[PET-OMAD-S (machine-learned potential)] CuPt-ordered InGaSb2 (R3m), +2% uniaxial strain along [0001]: mean atomic volume = 31.9 Å3/atom
[LDA] KHF2 (I4/mcm), +1.2% biaxial strain in the (110) plane: lowest optical-branch frequency at the BZ center (negative for an imaginary mode) = 103.7 1/cm, average electronic part of the relative permittivity = 2.014, isotropically averaged refractive index n(λ → ∞) = 1.419 [experiment: unstrained KHF2 (I4/mcm): refractive index = 1.327 (at 589 nm, least principal value)]
[r2SCAN] Zn2PtGa (F-43m): calculated band-gap energy = 0.00 eV
[PBE] ordered In0.75Ga0.25N (Pm), -2% biaxial strain in the (001) plane: strain energy Es = 8.787 meV/atom, ⟨σ∥⟩ (tension positive) = -4.756 GPa